Task: estimate the PBE+D3(BJ) result for B2NP [Cm, no. 8] (+1.2% [001] uniaxial strain).
Answer: lattice constant a 5.734 Å, lattice constant b 2.744 Å, lattice constant c 5.015 Å, density 2.874 g/cm³, mean distance to the nearest neighbour 1.614 Å and shortest distance from N to its first shell of neighbours 1.511 Å

Task: estimate the r2SCAN+D4 result for T′-lanthanum cuprate [I4/mmm, no. 139] (shear strain of +2.25% between the [100] and [001] directions).
Answer: theoretical band gap 0.00 eV

Task: estimate the GFN1-xTB (tight binding) result for Mo3WS4Se4 [P3m1, no. 156] (ε_biax = -2% in the (0001) plane) (remark: doubtful: it relaxed to a cell whose proportions differ from the given one's by over 8%).
Answer: volume 17.9 Å³ per atom

Task: estimate the PBE0 result for NaCd4P3 [R-3m].
Answer: theoretical smallest direct gap 1.288 eV

Task: estimate the DFT (LDA) result for Zn2PCl [P3m1, no. 156].
Answer: energy of formation -0.40 eV per atom

Task: estimate the vdW-DF2 result for TaBiSr2O6 [Pmm2, no. 25] (external pressure of 4 GPa).
Answer: mean electron mass 1.70 electron masses

Task: estimate the DFT-PBE result for HgZn2Sn3P6 [P-4m2] (+1.5% biaxial strain in the (001) plane).
Answer: energy relative to the unstrained cell 3.026 meV/atom and mean in-plane stress, positive in tension 1.338 GPa

Task: estimate the DFT-PBEsol result for a sheet of ZnSn3O4 (remark: doubtful).
Answer: electron affinity 2.80 eV

Task: estimate the DFT-PBEsol result for ReAuO4 [I4_1/a, no. 88].
Answer: theoretical smallest direct gap 0.836 eV

Task: estimate the PET-OMAD-S (machine-learned potential) result for Hg2AgAu [Pmm2, no. 25] (ε_biax = -1.5% in the (001) plane).
Answer: energy relative to the unstrained cell 1.733 meV/atom and mean in-plane stress, positive in tension -0.910 GPa

Q: What does DFT-HSE06 give for AlIn5As6 [P-4m2, no. 115]?
A: The theoretical smallest direct gap is 0.797 eV.

Q: What does HSE06@PBE give for RbAgAu6S4 [Cm] (+2% uniaxial strain along [010])?
A: The theoretical band gap is 1.55 eV.